{"formula": "V_O with added F near the a-Al₂O₃/a-InGaZnO₄ interface", "case": "within non-crystalline Al₂O₃, 5.1 Å from interface no. 2", "xc": "HSE", "remark": "one site in one model; includes a wider rearrangement of the stack; a lower structure may be missing; not checked against measurements", "Eb(F) referenced to F interstitial 4.2 Å inside a-Al₂O₃, bound > 0, EF = EV of a-InGaZnO₄ [eV]": 0.78, "binding energy of F relative to interstitial F at 4.2 Å into the amorphous Al₂O₃, positive for bound, EF at the a-InGaZnO₄ midgap [eV]": 0.78, "F binding energy relative to interstitial F 4.2 Å into a-Al₂O₃, positive if bound, EF at the CBM of a-InGaZnO₄ [eV]": 0.78}